- K$_2$HgSnS$_4$ (I$\bar{4}$2m): r2SCAN+rVV10 net moment 0.00 μB/atom
- YVB$_4$ (Pbam): r2SCAN+rVV10 net moment 0.00 μB/atom
- Na$_5$H$_{13}$C$_4$P$_2$O$_{16}$ (C2/c): r²SCAN net moment 0.00 μB/atom
- Ca$_2$YBiO$_6$ (P2$_1$/c): r²SCAN net moment 0.00 μB/atom
- Zr$_2$V$_3$Ru (P6$_3$/mmc): r²SCAN (remark: the magnetic order is undecided) net moment 0.00 μB/atom
- BaCrTeO$_6$ (C2): HSE net moment 0.00 μB/atom
- L12 Ni$_3$Ge: GGA-PBEsol net moment 0.00 μB/atom
- Sr3Pd2P3 (Cmcm): r²SCAN net moment 0.00 μB/atom